Computed values

| formula | space group | theory | result |
|---|---|---|---|
| monoclinic V₂CrCsO₇ | No. 13 | r2SCAN+U | avg. spin mag. moment per Cr (own + induced) 3 μ_B |
| monoclinic Ru₂Ta₆Ti | No. 12 | r²SCAN | N(E_F) including spin-orbit coupling 0.61 per eV per atom; spin-orbit-corrected cohesive energy E_coh 7.19 eV/atom |
| orthorhombic ScCuNd₂S₅ | No. 36 | r²SCAN | nearest-neighbour Cu–S distance 2.26 Å; nearest-neighbour Sc–S distance 2.47 Å; nearest-neighbour Nd–S distance 2.84 Å |
| orthorhombic MnZn₄Se₄S | No. 44 | HSE | theoretical band gap 2.69 eV |